Task: estimate the r2SCAN + spin-orbit coupling result for CdGa4As4Se (R3m) (remark: The undoped crystal's own electrons and holes change the coefficient by 10 μV/K or more up to 10¹⁸ per cm³ at 900 K, and the second set's often at heavier doping and lower temperature too. Those values hang on the gap, and on giving electrons and holes the same relaxation time. r2SCAN usually makes a gap too narrow. HSE06 gives these bands a gap of 1.04 eV).
Answer: Seebeck coefficient S of the undoped material at 300 K -810 uV/K

Task: estimate the HSE06 + spin-orbit coupling result for p-type transport in Sc2GeO5 (C2/c).
Answer: maximum S²σ/τ at 600 K 10 ×10¹⁰ W/(m K² s) and maximum S²σ/τ at 900 K 11 ×10¹⁰ W/(m K² s)

Q: What does r2SCAN+rVV10 and r2SCAN give for HgCdS2 (Pna2_1)?
A: The effective mass of the hole polaron is 1.2 m_e.

Task: estimate the r2SCAN+rVV10 result for Cd5TeS4 (R3m).
Answer: rms atomic displacement of cadmium per Cartesian direction at 0 K 0.048 Å, rms atomic displacement of tellurium per Cartesian direction at 0 K 0.045 Å and rms atomic displacement of sulfur per Cartesian direction at 0 K 0.054 Å

Q: What does r²SCAN give for the monolayer MoS2–a-AlO0.33N0.78 interface (remark: a learned potential made the glass; this method failed its lab check)?
A: The mass density of the insulator is 3.034 g cm⁻³ and the optical permittivity of the dielectric is 3.930.

Task: estimate the HSE06 + spin-orbit coupling result for BaRh2Si9 (C2/c).
Answer: Seebeck coefficient S of the undoped material at 900 K 88 uV/K

Task: estimate the r²SCAN result for the 197Au Mössbauer spectrum of YbAu2Si2 (I4/mmm).
Answer: Au quadrupole splitting -0.92 mm/s, principal EFG component Vzz at the Au site -8.68 ×10²¹ V/m² and Au-site field-gradient asymmetry parameter 0.00

Task: estimate the r²SCAN result for Ag2RhV2Se6 (P-1).
Answer: net magnetization 0.3 μB/atom

Q: What does r2SCAN+rVV10 with HSE06 band edges give for a BiClTe/In2Se3-oct heterobilayer?
A: The conduction band step from In2Se3-oct to BiClTe is 0.717 eV.

Task: estimate the HSE06 + spin-orbit coupling result for holes in Sr2LaTaO6 (P21/c) (remark: The holes are so heavy that they may hop rather than move in bands, which the calculation assumes).
Answer: maximum S²σ/τ at 300 K 15 ×10¹⁰ W/(m K² s), maximum S²σ/τ at 600 K 18 ×10¹⁰ W/(m K² s) and maximum S²σ/τ at 900 K 20 ×10¹⁰ W/(m K² s)

Task: estimate the r2SCAN+rVV10 with HSE06 band edges result for a native molybdenum interstitial in WMoSe4 (P-6m2) (at the chemical potential limit most favorable to the defect).
Answer: E_form at the VBM (q = 0) 5.35 eV

Task: estimate the r2SCAN with HSE06 band edges result for Al on Ge's site in SrGeTeO6 (P312) (in the growth that favours it most) (remark: further charges may be stable).
Answer: midgap formation energy 0.55 eV

Task: estimate the r²SCAN result for Sc2Cu3Au (P4mm).
Answer: principal EFG component Vzz at the Au site -17.4 ×10²¹ V/m², Au-site field-gradient asymmetry parameter 0.00, Au quadrupolar coupling constant CQ (absolute value) 230 MHz and highest zero-field quadrupole resonance frequency of the Au nuclei 115 MHz

Q: What does r2SCAN with HSE06 band edges give for Ca vacancy in Ca2Ge (Fm-3m) (remark: further charges may be stable)?
A: The trap level Et − Ev (3+/2+) is 0.20 eV, the trap depth Ec − Et (3+/2+) is 0.83 eV and the trap level Et − Ev (2+/−) is 0.38 eV.

Q: What does r2SCAN + spin-orbit coupling give for Ti2Mn2Fe2GeSi (P-4m2)?
A: The magneto-crystalline anisotropy energy density K_MCA is -0.027 MJ/m³ and the MAE is -0.0045 meV per magnetic atom.

Q: What does r2SCAN shifted to the HSE06 gap give for Rb4NaCu3F12 (I4/mmm)?
A: The 589 nm refractive index is 1.15.

Q: What does r2SCAN+rVV10 shifted to the HSE06 gap give for Tb2SiI2 (P-3m1) (remark: 4f levels left out)?
A: The direct absorption coefficient at 589 nm is 30 per μm.

Q: What does r2SCAN + spin-orbit coupling give for conduction-band electrons in Bi4Te3Se3 (R3m) (remark: The undoped crystal's own electrons and holes change the coefficient by 10 μV/K or more up to 10¹⁹ per cm³ at 300 K, up to 10¹⁹ at 600 K and up to 10²⁰ at 900 K, and the second set's often at heavier doping and lower temperature too. Those values, of which some even have their sign reversed, hang on the gap, and on giving electrons and holes the same relaxation time. r2SCAN usually makes a gap too narrow. HSE06 gives these bands a gap of 0.17 eV)?
A: The maximum S²σ/τ at 600 K for abs(S) ≥ 100 μV/K is 5.3 ×10¹⁰ W/(m K² s) and the maximum S²σ/τ at 900 K for abs(S) ≥ 100 μV/K is 13 ×10¹⁰ W/(m K² s).

Task: estimate the r²SCAN result for Mn2N (Cmcm).
Answer: shear modulus 99.8 GPa, E-modulus 233 GPa, Poisson's ratio (μ) 0.17, modulus of hydrostatic compression 117 GPa and universal anisotropy index (5G_V/GR + KV/KR − 6) 0.43

Q: What does r²SCAN give for NdSm4N5 (I4)?
A: The distance to the convex hull is 2 meV/atom.

Task: estimate the r²SCAN result for PrCo4B4 (P42/n).
Answer: Pr 5d partial density of states at the Fermi level per eV per Pr atom 0.28, Co 3d partial density of states at the Fermi level per eV per Co atom 0.30 and B 2p partial density of states at the Fermi level per eV per B atom 0.12

Q: What does r2SCAN with HSE06 band edges give for sodium on the potassium site in KNaNdTaO5 (P4/nmm) (at the chemical potential limit most favorable to the defect)?
A: The E_form at the VBM (q = +1) is -0.42 eV.

Task: estimate the r2SCAN with HSE06 band edges result for niobium at the titanium position in SrTiO3 (strontium titanium trioxide) (R-3c) (at the chemical potential limit most favorable to the defect) (remark: further charges may be stable; By its imaginary polar vibration the perfect crystal would distort at 0 K, and these numbers are for the undistorted form).
Answer: E_form at the VBM (q = +1) -3.27 eV and E_form at the VBM (q = 0) 0.13 eV

Task: estimate the r²SCAN result for Hg3AsS4Br (P63mc).
Answer: principal EFG component Vzz at the Hg site 39.3 ×10²¹ V/m², Hg-site field-gradient asymmetry parameter 0.40, Hg quadrupolar coupling constant CQ (absolute value) 368 MHz and highest zero-field quadrupole resonance frequency of the Hg nuclei 189 MHz